DFT results

Compound; Symmetry; System; Theory; Mean energy to give off all its Ca as a solid by the RPA [eV per Ca atom]
CaCo2Si2; I4/mmm, #139; reaction: emptying_Ca; the RPA on a reaction (on r²SCAN's orbitals); 0.68